Computed values

Q: What does WC give for Cs2KGaCl6 [F-43m]?
A: The atomic volume is 32.8 Å3/atom.

Task: estimate the PBE result for a neutral Sn interstitial in SnO2 [P42/nmc] (24-atom cell, Sn-rich).
Answer: formation energy E_f 7.74 eV

Task: estimate the PBEsol result for substitutional lithium on the gallium site in Co₃Ga [P6₃/mmc, no. 194] (on 1 of 6 sublattice sites).
Answer: a-axis length 4.992 Å, lattice constant c 4.041 Å, avg. dopant–NN distance (12 neighbors) 2.472 Å and ΔV_atom/V_atom -0.679 %

Q: What does PBEsol give for substitutional arsenic on the silicon site in Ti₂SiGe [C2/m, no. 12] (12.5% As doping)?
A: The a-axis length is 8.364 Å, the b-axis lattice constant is 3.628 Å, the lattice constant c is 4.460 Å, the avg. dopant–NN distance (12 neighbors) is 2.842 Å and the ΔV_atom/V_atom is 0.917 %.

Q: What does r2SCAN give for the (110) surface of magnesium silicide (Mg₂Si) [Fm3̄m, no. 225] (6.7 Å thick film)?
A: The average nearest-neighbor distance is 2.695 Å, the distance between the top and bottom atomic planes of the slab is 4.629 Å and the smallest interatomic separation is 2.662 Å.

Task: estimate the PBE result for the (10-10) surface of TiTaAlC [P-3m1] (13.3 Å film).
Answer: surface energy 2.81 J/m2

Q: What does SCAN give for VSSe [P3m1, no. 156] (remark: doubtful: it includes the strain energy of another functional's geometry)?
A: The E_form is -0.85 eV atom⁻¹.

Q: What does PBEsol give for a (110)-cut slab of AlCu (t ≈ 8 Å, outermost Al atoms replaced with Ir)?
A: The electronic DOS in a window of about ±0.2 eV centered on the Fermi energy is 0.499 states/eV per atom.

Task: estimate the rev-vdW-DF2 result for Pb₄TeSe₃ [Pm3̄m, no. 221].
Answer: atomic volume 30.8 Å3/atom

Task: estimate the PBE result for the (001) surface of zabuyelite (lithium carbonate) [C2/c, no. 15] (8.4 Å thick film).
Answer: ionization potential 6.04 eV

Q: What does LDA give for a (110)-oriented NbCoPb surface [F4̄3m, no. 216] (6.3 Å thick film) (remark: doubtful: it includes the strain energy of another functional's geometry)?
A: The surface energy is 2.18 J/m2.

Q: What does PET-OMAD-S (machine-learned potential) give for a (110)-oriented TaNb₃ surface [Fm3̄m, no. 225] (11.7 Å thick film)?
A: The surface energy is 2.19 J/m2.

Task: estimate the rVV10 result for a 2D form of W₂Mo₃S₃Se₇ [Cm, no. 8] (2 monolayers).
Answer: energy of cleavage 0.47 J/m2

Q: What does SevenNet-l3i5 (machine-learned potential) give for C substituting for N (next to 3 Ge and 1 Sn) in SnGe2N4 [Imma] (1 in 16)?
A: The substitution energy E_sub is 1.85 eV.

Task: estimate the PBE result for a (110)-oriented half-Heusler MnCoSb surface (8.2 Å thick film).
Answer: magnetization M 1.02 μ_B/atom

Task: estimate the PBEsol result for a (100)-oriented PtPdSi surface [C2/m, no. 12] (13.1 Å thick film).
Answer: work function 4.83 eV

Q: What does MACE-MPA-0+D3(BJ) (machine-learned potential) give for the (11-20) surface of InAlO3 [R3c] (10.4 Å film)?
A: The surface energy is 1.61 J/m2.

Q: What does MACE-MPA-0 (machine-learned potential) give for the (101) surface of dinickel boride (Ni₂B) [I4/mcm, no. 140] (4.9 Å thick film)?
A: The surface energy is 2.59 J/m2.

Q: What does PBE give for a (010)-oriented Sb₄Se₃Te₃ surface [C2/m, no. 12] (4.2 Å thick film)?
A: The theoretical direct band gap is 1.572 eV.

Task: estimate the PBEsol result for the (010) surface of Ag2Ni3Sn2 [Cm] (4.0 Å film).
Answer: electronic DOS in a window of about ±0.2 eV centered on the Fermi energy 0.904 states/eV per atom

Task: estimate the PBEsol result for Fe2CoRh [Fm-3m].
Answer: directionally averaged resistivity–mean free path product 8.322 10⁻¹⁶ Ω m², excess enthalpy over a mechanical mixture of Pm3̄m FeRh and Pm3̄m FeCo 29.03 meV atom⁻¹, ν_H 0.341, polycrystalline P-wave velocity 5.878 km s⁻¹, speed of sound (shear waves, polycrystal) 2.889 km s⁻¹ and elastic Debye temperature θ_D 421.2 K

Task: estimate the WC result for a (112̄0)-oriented CdSiN₂ surface [R3m, no. 160] (9.5 Å thick film).
Answer: theoretical direct band gap 0.375 eV

Q: What does HSE06 give for SnS2 [Fd-3m]?
A: The theoretical band gap E_g is 1.98 eV.
When SnS2 (CdI2 type, P-3m1) is measured, the band gap is 2.22 eV (single crystal, 300 K, indirect, allowed transitions, optical absorption).

Q: What does PBE give for BIn₃Sb₂As₂ [Amm2, no. 38]?
A: The theoretical band gap E_g is 0.00 eV.

Task: estimate the PBE0@PBE result for rutile magnesium fluoride [P4₂/mnm, no. 136].
Answer: theoretical widest band gap in the vicinity of the Fermi level 10.18 eV and theoretical E_gap (HOMO-LUMO) 10.18 eV
Experiment gives it a band gap of 12.2 eV.

Task: estimate the r2SCAN result for a 2D form of Ga₈TeSe₃S₄ (remark: doubtful).
Answer: electron affinity χ 3.49 eV

Task: estimate the HSE06@PBE result for InGaAl₂O₆ [Cm, no. 8].
Answer: theoretical widest band gap in the vicinity of the Fermi level 4.598 eV and theoretical E_gap (HOMO-LUMO) 4.598 eV

Q: What does LDA give for ZrVS2Se2 [Pm]?
A: The electronic DOS in a window of about ±0.2 eV centered on the Fermi energy is 0.538 states/eV per atom, the spin polarisation of the electronic states near the Fermi level is 65.66 % and the max. atomic spin moment m_s is 1.208 μB.

Q: What does PBE give for Hf₂ZrTi₄N₇ [I4mm, no. 107]?
A: The electronic DOS in a window of about ±0.4 eV centered on the Fermi energy is 0.378 states/eV per atom.

Q: What does PBEsol give for a neutral Ge-on-Si antisite (site 7 of 9) in GeSi9 [R3m] (40-atom cell)?
A: The average nearest-neighbor outward relaxation at the defect site is 0.031 Å and the maximum displacement of a host atom from its unrelaxed position is 0.038 Å.

Q: What does HSE06 give for a neutral vacant aluminum site in B3 aluminum antimonide (32 atoms per supercell)?
A: The max. atomic spin moment m_s is 0.232 μB.

Q: What does r2SCAN give for substitutional silicon on the aluminum site in Ga₂AlAsSb₂ [P3m1, no. 156] (on 1 of 4 sublattice sites)?
A: The a-axis length is 4.257 Å, the lattice constant c is 10.35 Å, the avg. dopant–NN distance (4 neighbors) is 2.562 Å and the ΔV_atom/V_atom is 0.062 %.